formula & symmetry & system & functional & remark & density of states within about 0.2 eV of the Fermi energy [states/eV per atom] \\
\hline
Al2Ni3As & R-3m & on the lattice of Mg2Ni3As & HSE06 & doubtful: the average over energy may be far from the value at the Fermi level itself, and can even change the other way & 0.293 \\
CaLaPt2Zn2 & P-3m1 & - & PBEsol+SOC & doubtful & 0.518 \\